Computed values

hybrid DFT (HSE06) run on monoclinic HfO₂ (P2₁/c), barium–tantalum complex (Ba_Hf–Ta_Hf), charge -2, spin 1/2, about C1 symmetry, nucleus: Ta with 7 O at 1.94 to 2.35 Å, part of the defect and with the most spin (remark: transition-metal guests' couplings missed their lab check; much of the isotropic part may be the PAW potential's error; the PAW potential made test molecules' isotropic parts too large; the orbital term is left out, and may be large; the isotropic part lacks core polarization; in a test radical the isotropic part was over 25% off the all-electron value) finished: principal ¹⁸¹Ta HFCC (lowest in magnitude) = -358 MHz, intermediate-magnitude principal value of the ¹⁸¹Ta hyperfine coupling tensor = -402 MHz, ¹⁸¹Ta hyperfine tensor principal value of largest magnitude = -593 MHz